DFT results

## α-cristobalite SiO2 (101) face, 4.9 single silanols per square nanometre, after adding 1.2 HCl units per square nanometre, recoil ejection of H2O from the surface, kick along the outward normal to the group H2O as a whole, which has 1 O-Si bond to the surface and whose O lies 1.40 Å below the highest atom, 1.63 nm² cell at 0 K
r²SCAN molecular dynamics results
remark: not checked against measurements
estimated kinetic energy of outward center-of-mass motion of escaped H2O for a recoil of 7.674 eV: 0.56 eV
estimated kinetic energy of outward center-of-mass motion of escaped H2O for a recoil of 9.011 eV: 1.95 eV